Formula  Symmetry  Theory  Enthalpy of formation [eV per atom]
Rb2LiAlF6  Fm-3m  r²SCAN  -3.45
Rb4Ag13  R-3m  r2SCAN+rVV10  0.10